DFT results

Within r2SCAN+U, BaCu3Mn4O12 (barium copper manganese oxide) (No. 204) is found to have a net spin moment of 0.0 μB/atom.
NaUBrCl4 (No. 12) was studied in HSE06, where its max abs(m) in U atomic spheres equals 1.86 Bohr magnetons.
Within r2SCAN+U, BaYCuCoO5 (P4mm) (remark: One compound that might be among its lowest competing phases, Cu5Co19O32 (structure by analogy, space group R3m, with 56 atoms in its primitive cell), went uncalculated, so the energy above the hull may be too low) is found to have an energy above hull (E_hull) of 1 meV per atom.
Within r2SCAN, the Ti-Fe-Sn compound Ti2Fe3Sn2 (No. 160) is found to have a formation enthalpy of -0.1 eV atom⁻¹.
Cs2Pd(SO4)2 (No. 2) was studied in r2SCAN, where its energy above hull (E_hull) equals 0.0 meV per atom, its crystal binding energy relative to isolated atoms equals 4.25 eV atom⁻¹ and its theoretical density equals 3.66 g/cm3.
MgMnV2O6 (Cm) was studied in r2SCAN+U, where its largest on-site spin moment (sphere-integrated) equals 3.97 Bohr magnetons.
the Ba-Sr-Au compound Ba5SrAu5 (No. 12) was studied in r2SCAN, where its DOS(EF) equals 0.62 per eV per atom.
Within r2SCAN, Sr2Pd6SnP (strontium palladium tin phosphide) (No. 166) is found to have a 3p orbital population per P atom (occupied states) of 3.7 and a mean energy of the filled phosphorus 3p states measured from the Fermi level of -4.68 eV.